Calculated properties

HSE06 gives In$_{3}$Al$_{2}$AsSb$_{4}$ (C2) a calculated smallest direct gap of 0.992 eV and a hole mass (harmonic mean over directions) of 0.130 m_e.